Simulation summary

HSE06+D3(BJ) run on Cl2 Sr2 Te1 in #164 finished: ΔH_f = -2.48 eV atom⁻¹